We ran LAK on r2SCAN geometries on an O atom (bonded to 2 In, 1 Ga and 1 Zn; 3.89 Å from the defect) at interstitial H (charge -1; as H on metal; nearest metals In at 1.9 Å, In at 2.0 Å, In at 3.6 Å, In at 3.7 Å and In at 3.7 Å) in amorphous InGaZnO4 with a low mass density of 5.53 g cm⁻³ (remark: such values missed their lab check; a learned potential made the glass; usually not the lowest form at this charge) and found that its quadrupole coupling C_Q of ¹⁷O is -2.12 MHz.